* SrSnS2 [R-3m, #166]: PBEsol on HSE06 bands + spin-orbit coupling isotropically averaged electron mobility μe at room temperature 69.06 cm²/(V s), in-plane (basal) electron mobility at room temperature 82.06 cm²/(V s), c-axis electron mobility at room temperature 43.06 cm²/(V s)